First-principles data

PET-OMat-S (machine-learned potential) gives Ni substituting for Cu in Sc2Rh5CuB2 (P4/mbm) (1 in 4) a substitution energy E_sub of 0.3 eV.

HSE06 predicts that a (010)-oriented surface of RbNa2H3 (Immm, no. 71) (t_film = 9.5 Å) has an E_vac − E_VBM of 4.7 eV.

r2SCAN gives a (10-10) slab of Ag5Al (~9 Å thick ({11-20} of the parent hexagonal lattice), outermost Ag replaced by Cu) a work function of 4.5 eV.

vdW-DF3-opt2 predicts that Ir at the Zn position in stannite-type Cu2ZnGeS4 (1 out of 4) has a substitution energy E_sub of 2.5 eV.

HSE06 gives a neutral Au-on-Cu antisite in PdAu6Cu (P4/mmm) (32-atom cell) a mean density of states in a window of roughly ±0.4 eV centred on E_F of 0.243 states/eV per atom.

SevenNet-0 (machine-learned potential) gives Li2TlAsSe3S (Cm, no. 8) (remark: doubtful: it relaxed to a cell whose proportions differ from the given one's by over 8%) an isotropic shear modulus μ (Hill approximation) of 5.55 GPa, a VRH Young's modulus of 15.14 GPa, a highest Γ-point phonon frequency of the simulation cell of 312.8 cm-1, a mixing enthalpy with respect to I-42m Li2TlAsS4 and I-42m Li2TlAsSe4 of 1.264 meV/atom, a ν_H of 0.363 and a longitudinal wave velocity of the polycrystalline aggregate of 2.354 km/s.

BLYP predicts that a neutral Sc-on-Cu antisite defect in Sc4ZrCu (P4/mmm, no. 123) (24-atom simulation cell) has a mean density of states in a window of roughly ±0.4 eV centred on E_F of 1.556 states/eV per atom.

HSE06 predicts that BaCu2P2 (P4/nmm, no. 129) has a mean density of states in a window of roughly ±0.4 eV centred on E_F of 0.292 states/eV per atom.

GW (G0W0@r2SCAN) gives Rb at the Cs position in Cs2PdCl4 (P4/mmm, no. 123) (25% Rb substitution) a theoretical largest gap near E_F of 4.694 eV and a theoretical energy gap between occupied and unoccupied states of 4.694 eV.

r2SCAN+D3(BJ) gives a (110)-oriented surface of TiNbSi4 (C2/m, no. 12) (t_film = 10.2 Å) a specific surface energy of 2.2 J/m^2.

HSE06 gives InGaSb2 (Pmn2_1, no. 31) a theoretical minimum direct band gap of 0.388 eV. Experiment gives Ga0.5In0.5Sb (alloy, F-43m) a band gap of 0.34 eV.

r2SCAN+D3(BJ) gives a (11-20)-oriented surface of MgLuAlO4 (R3m, no. 160) (t_film = 8.4 Å) an E_vac − E_VBM of 5.5 eV.

HSE06 predicts that a 2D slab of PbZnSe2 (P6_3mc, no. 186) (1-layer slab) (remark: doubtful) has an electron affinity χ of 2.2 eV.

HSE06 gives a neutral Ge-on-Sn antisite defect in SnPtGe (F-43m, no. 216) (24-atom simulation cell) a mean density of states in a window of roughly ±0.4 eV centred on E_F of 0.316 states/eV per atom.

r2SCAN gives ScNbFeSi2 (C2/m, no. 12) a mean density of states in a window of roughly ±0.4 eV centred on E_F of 0.707 states/eV per atom.

PBEsol gives a (11-20)-oriented surface of LaZnSi (P6_3/mmc, no. 194) (t_film = 6.3 Å) a work function of 3.7 eV.

r2SCAN+rVV10 predicts that a neutral K vacancy in KNa2NiO2 (I4/mmm) (30-atom cell) has a total magnetic moment per cell of 6 μ_B and a highest spin moment of any atom of 1.029 μ_B.

r2SCAN predicts that As substituting for Te in Cu2ZrSSeTe (P-1) (1 in 4) has a theoretical energy gap between occupied and unoccupied states of 0.000 eV.

r2SCAN gives PbCdSn2Se2S2 (C2/m, no. 12) a bulk modulus of 40 GPa.

HSE06 predicts that the (110) surface of Sc4RhGa3 (P4/mmm) (9.3 Å film) has a mean density of states in a window of roughly ±0.2 eV centred on E_F of 0.546 states/eV per atom.

SOGGA gives Fe substituting for Co (site 1 of 2) in Co2AuSn (Pmmm) (under +1% of biaxial strain in the (100) plane ({110} on the underlying tetragonal axes), 1 in 16) a mean density of states in a window of roughly ±0.4 eV centred on E_F of 1.065 states/eV per atom, a spin polarization near the Fermi level of -46.43 %, a total magnetic moment per cell of 10.98 μ_B and a highest spin moment of any atom of 2.387 μ_B.

PET-OMAD-S (machine-learned potential) predicts that Hf4ZrSnN8 (Amm2) has an E_f of -1.4 eV atom⁻¹.

PBEsol gives a neutral Mg-on-Pb antisite defect (next to 3 S and 3 Se) in Mg2Pb3S4Se (C2/m, no. 12) (supercell size: 30 atoms, reference: pure elements) an E_f of -1.6 eV.

PBEsol predicts that Zr at the Mo position in TaMoN (P4/nmm, no. 129) (1 out of 8) has a substitution energy E_sub of 0.7 eV.